Computed values

Task: estimate the PET-OMat-S (machine-learned potential) result for Pb3C2Ge (P3m1, no. 156) (remark: without LO-TO splitting).
Answer: highest phonon wavenumber at q = 0 (without LO–TO splitting) 509 cm-1